{"formula": "(010)-oriented Cd3Tm surface", "sg": "Cmcm, orthorhombic", "case": "terminated by 2 Cd over Tm", "xc": "DFT (r2SCAN)", "work function [eV]": 3.99}
{"formula": "tetragonal Cu3YBa2O6", "case": "neutral barium-site vacancy (V_Ba), Ba-rich conditions", "xc": "DFT (r2SCAN)", "formation energy [eV]": 6.55}
{"formula": "MoIn2O6", "sg": "P42/mnm, tetragonal", "case": "vanadium-on-indium substitution", "xc": "hybrid DFT (HSE06)", "remark": "further charges may be stable", "transition level above valence band (+2/+1) [eV]": 2.27, "transition level below conduction band (+2/+1) [eV]": 0.04}
{"formula": "(001)-oriented Ba3Si2As4 surface", "sg": "C2/c, monoclinic", "case": "terminated by Si over As", "xc": "r2SCAN+rVV10", "tensile surface stress averaged over directions [N/m]": 0.5}
{"formula": "PbGd2At2", "sg": "P-3m1, trigonal", "xc": "hybrid DFT (HSE06)", "calculated layer band gap [eV]": 0.43}
{"formula": "(100)-oriented PtCuBiS3 surface", "sg": "P212121, orthorhombic", "case": "terminated by Bi over Cu, 3 S, Bi, 2 Pt, Cu and 3 S", "xc": "DFT (r2SCAN)", "calculated gap at face [eV]": 0.47}
{"formula": "SnS2", "sg": "R-3m, rhombohedral", "case": "hydrogen in an interstitial position (H_i), in the growth limit that most favours this defect", "xc": "r2SCAN+rVV10 with HSE06 band edges", "remark": "further charges may be stable", "formation energy with Fermi level at valence band top (charge +1) [eV]": -0.52, "formation energy with Fermi level at valence band top (charge -1) [eV]": 3.70}
{"formula": "InScS2", "sg": "R-3m, rhombohedral", "case": "promethium-on-indium substitution (Pm_In)", "xc": "r2SCAN with HSE06 band edges", "remark": "further charges may be stable; 4f levels left out", "transition level above valence band (+2/+1) [eV]": 0.82, "transition level below conduction band (+2/+1) [eV]": 0.01, "transition level above valence band (+1/0) [eV]": 0.83, "transition level below conduction band (+1/0) [eV]": 0.00}
{"formula": "(100)-oriented VTaO5 surface", "sg": "P4/n, tetragonal", "case": "terminated by O over O and TaVO", "xc": "DFT (r2SCAN)", "calculated gap at face [eV]": 1.84}
{"formula": "(01-12)-oriented α-Ga2O3 surface", "sg": "R-3c, rhombohedral", "case": "terminated by O over Ga, from the bulk band edges", "xc": "hybrid DFT (HSE06)", "electron affinity [eV]": 3.31, "experiment": "Ga2O3 (C2/m): electron affinity = 4 eV (approximate)"}
{"formula": "shandite-type Tl2Ni3S2", "xc": "DFT (r2SCAN)", "formation energy [eV per atom]": -0.34}
{"formula": "GeO2", "sg": "P42/mnm, tetragonal", "case": "diffusion of the Hf_Ge-V_Ge complex, rutile, charge state -4", "xc": "hybrid DFT (HSE06)", "migration barrier (along [1 1 0]) [eV]": 3.24, "top of the highest hop in which the guest moves [eV]": 3.03}
{"formula": "NbScO4", "sg": "Pnc2, orthorhombic", "case": "scandium-site vacancy (V_Sc)", "xc": "hybrid DFT (HSE06)", "transition level above valence band (+2/0) [eV]": 1.27, "transition level below conduction band (+2/0) [eV]": 3.65}
{"formula": "wurtzite-derived Mg2SbN3", "case": "lithium-on-magnesium substitution (Li_Mg)", "xc": "hybrid DFT (HSE06)", "remark": "further charges may be stable", "transition level above valence band (+1/-1) [eV]": 0.97, "transition level below conduction band (+1/-1) [eV]": 1.73}
{"formula": "Cu2InAlSe4", "sg": "I-4", "case": "In on Al's site, in the growth that favours it most", "xc": "r2SCAN with HSE06 band edges", "formation energy with Fermi level in mid gap [eV]": 0.07}
{"formula": "(101)-oriented Ni3Ge surface", "sg": "I4/mmm, tetragonal", "case": "terminated by half a plane of Ni over Ni and Ge", "xc": "DFT (r2SCAN)", "surface energy [J/m²]": 2.14}